At the optB88-vdW level, Li3HF2 (space group C2/c, no. 15) (remark: doubtful: it includes the strain energy of another functional's geometry) shows a mixing energy relative to LiF and LiH in the Fm-3m structure of 16.73 meV/atom.